With PBE, we obtain for rhombohedral VAlO3 in R3c (spins alternating (10-10) planes) a largest spin moment on one atom of 1.430 μB and an energy relative to the ferromagnetic start of 48.28 meV per V atom.
Calculations on cubic TiO2 in Fd-3m (-0.8% uniaxial strain along [001]) with PET-MAD-S 1.6 (machine-learned potential) yield an energy relative to the unstrained cell of 0.153 meV/atom and a uniaxial stress, positive in tension of -0.238 GPa.
With HSE06@PBE, we obtain for α-GeTe (+0.8% biaxial strain in the (0001) plane) a theoretical band gap of 0.74 eV. Measurements on unstrained GeTe (R3m) find an optical gap of 0.5 eV.
With LAK, we obtain for HfNbN2 in P3m1 (on the lattice of TaNbN2) a density of states within about 0.2 eV of the Fermi level of 0.714 states/eV per atom and a mean Fermi velocity of 2.893 10⁵ m/s.
Calculations on Ga4Al4As7Sb in Pm (-1% uniaxial strain along [001]) with PET-OMAD-S (machine-learned potential) yield an energy relative to the unstrained cell of 0.805 meV/atom and a uniaxial stress, positive in tension of -1.100 GPa.
Calculations on beta-SiBr4 (at 0.5 GPa) with r2SCAN+D3(BJ) (remark: doubtful) yield a hole mass (harmonic mean over directions) of 2.675 m_e.
With r²SCAN, we obtain for orthorhombic NaCoZrF7 in Cmcm a net moment of 0.30 μB per atom.
Calculations on orthorhombic AlB3N4 in Pmm2 (at 1.5 GPa) with GLLB-SC yield a theoretical smallest direct gap of 5.076 eV.